Computed values

GGA-PBE predicts that Sn2Ag3Ni3 (space group R3m, No. 160) has a density of states within about 0.2 eV of the Fermi level of 0.551 states/eV per atom.
GGA-PBEsol predicts that La2MgGe2 (space group P4/mbm, No. 127) (-2% [110] uniaxial strain) has a density of states within about 0.2 eV of the Fermi level of 0.394 states/eV per atom, an energy relative to the unstrained cell of 3.487 meV/atom and a uniaxial stress, positive in tension of -2.076 GPa.